Crystal, Symmetry, Case, Functional, Weiss temperature from linear-response exchange parameters [K]
Cd3MnFe4Ga4S16, P1, transition: Curie, r2SCAN linear response, -1462